Au5CuSn6 (space group P-3m1)
functional: SevenNet-l3i5 (machine-learned potential)
K0: 69 GPa

SiGe5N8 (space group Pm), O substituting for N (ON) (site 5 of 8), on 1 of 16 sublattice sites
functional: AM05
remark: doubtful
total magnetic moment per cell: 0.092 Bohr magnetons
largest local magnetic moment (spin contribution): 0.009 Bohr magnetons

Ba3Hf2SnO9 (space group P4/mmm), Y substituting for Ba (YBa) (site 2 of 2), on 1 of 6 sublattice sites
functional: PW91
remark: doubtful: it includes the strain energy of another functional's geometry
substitutional energy: 0.48 eV

MnCoNi2 (space group F-43m)
functional: DFT (PBEsol)
spin polarisation near the Fermi level: -51.28 %
largest local magnetic moment (spin contribution): 2.898 Bohr magnetons

CaRbF3 (space group Pm-3m)
functional: PBE+D3
G_VRH: 30.04 GPa
Hill Young's modulus EH: 75.89 GPa
c11: 112.9 GPa
c12: 23.68 GPa
c44: 22.93 GPa
polycrystalline Poisson's ratio ν (Hill average): 0.263
measured: shear modulus 27.28 GPa (perovskite, 298 K, Hill average of measured single-crystal constants, ultrasonic pulse), Poisson's ratio 0.27 (cubic perovskite, 298 K, Hill average of measured single-crystal elastic constants, ultrasonic pulse)

(11-20)-oriented In2GaAl2P5 surface (space group R3m), 4.0 Å thick film
functional: PET-OMat-S (machine-learned potential)
surface energy σ: 0.55 J m-2

NaPt2Se3 (space group P6_3mc), As substituting for Se (AsSe) (site 2 of 2), on 1 of 12 sublattice sites
functional: DFT (PBEsol)
remark: doubtful
total magnetic moment per cell: 0.332 Bohr magnetons
largest local magnetic moment (spin contribution): 0.051 Bohr magnetons

CoZnO3 (space group R-3)
functional: DFT (PBEsol)
largest local magnetic moment (spin contribution): 0.667 Bohr magnetons

Pd, (001) film, about 10 Å thick, with Au for the outermost Pd
functional: DFT (PBEsol)
work function Φ: 5.38 eV

Tl2O (space group R-3m), sheet, thickness of 4 layers
functional: DFT-LDA
IP: 5.00 eV

(110)-oriented BaSrCa8 surface (space group P4/m), 6.2 Å thick film
functional: DFT-LDA
work function Φ: 1.59 eV

(11-20)-oriented GeSiCSn surface (space group P3m1), 3.7 Å thick film
functional: DFT (PBEsol)
calculated min. direct gap: 0.745 eV

(010)-oriented brookite TiO2 surface, 4.6 Å thick film
functional: DFT (PBE)
IP: 8.08 eV
measured: TiO2 (phase not stated): ionisation energy 7.3 eV

Hf2Zr2CN3 (space group R3m), S substituting for N (SN) (next to 6 Zr), on 1 of 12 sublattice sites
functional: optB88-vdW
mean density of states in a window of roughly ±0.4 eV centred on EF: 0.262 states/eV per atom

Li2CuVS4 (space group P-42m), Mo substituting for vanadium (Mo_V), on 1 of 4 sublattice sites
functional: DFT (PBEsol)
total magnetic moment per cell: 0.998 Bohr magnetons
largest local magnetic moment (spin contribution): 0.521 Bohr magnetons

ZrAsBr, S substituting for Br (SBr) in a sheet, on 1 of 12 sublattice sites
functional: DFT-LDA
remark: doubtful
work function Φ: 5.25 eV

Mo4Se5STe2, sheet
functional: LAK
remark: doubtful
IP: 5.26 eV

Ta3Mo3Al2C4 (space group P3m1)
functional: MACE-MPA-0 (machine-learned potential)
E_f: -0.43 eV per atom

Cs2NaTaS4 (space group Fddd)
functional: HSE06@PBE
calculated band gap: 3.95 eV

MgZn3O4 (space group Cm), (010) surface, 6.5 Å film
functional: PBE0@PBE
IP: 7.80 eV

InSbNi2O6 (space group R3), Zn substituting for Ni (site 1 of 2), 25% Zn
functional: r2SCAN+rVV10
remark: not the ground state
total magnetic moment per cell: 6 Bohr magnetons
largest local magnetic moment (spin contribution): 1.679 Bohr magnetons

(110)-oriented RuAl2 surface (space group I4/mmm), 13.4 Å thick film
functional: DFT (PBE)
work function Φ: 4.39 eV

TiSeTe (space group P-6m2), Sb substituting for Te (SbTe), on 1 of 8 sublattice sites
functional: MACE-MPA-0 (machine-learned potential)
remark: doubtful: it includes the strain energy of another functional's geometry
substitutional energy: 1.00 eV

TaNb2C3 (space group Immm), (001) surface, 19.0 Å film
functional: DFT (PBE)
work function Φ: 3.83 eV